Computed values

With LDA on r2SCAN+rVV10 geometries, we obtain for an unsupported 6-cation-layer HfO2 (001) slab cleaved from the monoclinic P21/c phase (2×1 supercell, non-passivated, 2 Sm_Hf and 1 V_O in each 53 Å² cell, dopants placed in the outermost cation layer) (remark: the same calculation in r2SCAN+rVV10 missed its lab check; includes a lasting rearrangement of the host; the doped film is only metastable with the dopants in the middle) an E_seg, energy with the dopants at the segregated site minus that with them at the film center of -1.468 eV per Sm.

With GGA-PBEsol, we obtain for Si migration by the interstitial mechanism in zinc-blende GaAs [F-43m] (path: the lowest for long-range travel, charge 0) (remark: a rival form or path lies close; the same calculation in r2SCAN missed its lab check) a lowest principal component of the activation elastic dipole tensor, transition state minus the orientation average of the ground state (positive if the crystal expands) of -2.9 eV, a ΔP_2 (ΔP_1 ≤ ΔP_2 ≤ ΔP_3), principal values of the saddle-point elastic dipole minus the orientation-averaged ground-state dipole, positive = expansive of -1.8 eV and a highest principal value of the activation elastic dipole tensor (saddle point minus orientation-averaged ground state, positive for expansion) of 2.0 eV.

Calculations on the reaction CH3CH2I* → C2H5* + I* on Ru(0001) precovered with 2.0 CH2CHCHCH2 per nm² (1.02 nm² cell) with RPBE//rev-vdW-DF2 (remark: the barrier may be too low, as DFT didn't follow the whole path) yield an E_TS − E_IS, with the adsorbed reactant as initial state of 0.20 eV and a reverse reaction barrier with respect to separately adsorbed products of 1.52 eV.

Calculations on an S atom (bonded to 6 F) of intact adsorbed SF6 on ZrO2(-111) (monoclinic, clean surface) (adsorption density 0.75 nm⁻²) with r2SCAN+rVV10 yield a distance from S to its nearest bonded F neighbour of 1.56 Å, a distance from S to its farthest bonded F neighbor of 1.60 Å and a z coordinate relative to the highest non-hydrogen atom of the slab without adsorbate of 2.5 Å.

With PBEsol on HSE06 geometries, we obtain for carbon on the aluminum site adjacent to germanium on the aluminum site in sapphire (alumina) (charge +1, spin 1/2, about C3 symmetry, nucleus: Al with 6 O at 1.82 to 2.16 Å, 2.99 Å from the atom with the most spin, mean of 3 alike) (remark: the isotropic part lacks core polarization) a ²⁷Al Fermi contact coupling A_iso of 7.60 MHz and a ²⁷Al anisotropic hyperfine constant b (A∥ = a + 2b) of 1.28 MHz.

With r²SCAN, we obtain for an O atom (bonded to 2 In and 2 Zn; 3.93 Å from the defect) at interstitial H (charge +1; as a hydroxyl; nearest metals Zn at 2.4 Å, In at 2.7 Å, In at 2.7 Å, Zn at 2.9 Å and Zn at 3.0 Å) in a-InGaZnO (In:Ga:Zn = 2:1:3) (remark: not checked against measurements; a learned potential made the glass; without the cell's charged background, about 0.2 eV higher per unit of positive charge; with the core hole its sign may differ) an initial-state O 1s core-level binding energy shift relative to the O average in the defect-free film of 0.18 eV and an initial-state chemical shift of the O 1s XPS binding energy from the same atom's defect-free value of 0.37 eV.

Calculations on a Ga atom (bonded to 3 O and 1 H; to 4 O without the defect; 1.54 Å from the defect) at an O vacancy holding one H (charge -1; as H on metal; the missing O was bonded to 1 In, 1 Ga and 1 Zn; nearest metals Ga at 1.5 Å, Zn at 1.9 Å, In at 2.0 Å, Zn at 3.4 Å and Zn at 3.7 Å) in amorphous In-Ga-Zn oxide (In:Ga:Zn = 2:1:2) with r²SCAN (remark: not checked against measurements; a learned potential made the glass; it may ionize in a larger cell; metals trap two of the electrons, and in HSE06 such forms are almost never as stable as charge +1; without the cell's charged background, about 0.2 eV higher per unit of positive charge; with the core hole its sign may differ) yield an initial-state Ga 1s core-level binding energy shift relative to the Ga average in the defect-free film of 0.17 eV and an initial-state chemical shift of the Ga 1s XPS binding energy from the same atom's defect-free value of 0.26 eV.

With HSE, we obtain for boron on the magnesium site adjacent to an oxygen monovacancy in magnesium oxide (charge +2, spin 1/2, about Cs symmetry, nucleus: O with 6 Mg at 2.08 to 2.13 Å, 2.08 Å from the atom with the most spin, mean of 2 alike) a smallest-magnitude principal value of the ¹⁷O hyperfine tensor of -16.0 MHz, an oxygen-17 hyperfine interaction tensor eigenvalue with the middle absolute value of -16.0 MHz, a largest-magnitude principal value of the ¹⁷O hyperfine tensor of -26.1 MHz and a core contribution to the ¹⁷O Fermi contact term of 2.36 MHz.

With r²SCAN, we obtain for vacancy-mediated migration of bismuth in Al3Ni2 [P-3m1] (on the Al sublattice, in a pair with one Al vacancy) (remark: this method missed its lab check; an upper bound) an E_a for diffusion at constant c_v of 0.64 eV.

Calculations on pyridine(ads) on the bare (110) facet of Nb (molecular adsorbate, areal density 0.81 nm⁻²) with r2SCAN+rVV10 yield a minimum C-Nb distance between adsorbate C and surface Nb of 2.28 Å, a minimum N-Nb distance between adsorbate N and surface Nb of 2.06 Å, a largest C-N bond length change, adsorbed minus free molecule of 0.113 Å, a maximum change in C–C bond length upon adsorption of 0.106 Å and a largest C-H bond length change, adsorbed minus free molecule of 0.015 Å.

With r2SCAN+rVV10//rev-vdW-DF2, we obtain for the elementary step BH3* → BH2* + H* on (CH3)3CN-covered Mo(321) with 3.0 preadsorbed (CH3)3CN per nm² (lateral cell area: 1.67 nm²) (remark: the same calculation in rev-vdW-DF2 missed its lab check on clean surfaces' barriers; the layer has a lower arrangement that the search missed; counts from the reactant's rearranged layer; the search may have missed a lower arrangement of the layer; any barrier to entering the layer is left out) an apparent activation barrier, referenced to the gas-phase reactant of -3.35 eV.

Calculations on the reaction O-H* + AlH3(NMe3) → O-AlH2(NMe3)* + H2 (first ligand exchange) on OH-terminated α-cristobalite SiO2(101) with 4.9 OH nm⁻² as single silanols (lateral cell size 1.63 nm²) with RPBE//r2SCAN+rVV10 (remark: not checked against measurements) yield an energy of adsorption of the unreacted species (exothermic taken as negative) of -0.08 eV, an overall reaction energy ΔE (isolated reactants → isolated products) of -1.25 eV, a reaction energy ΔE at the best site sampled, with reactants and products at infinite separation of -1.41 eV, an energy change on going from infinitely separated reactants to surface-bound products, before any desorb of -1.19 eV and a desorption energy of the gas-phase product of -0.06 eV.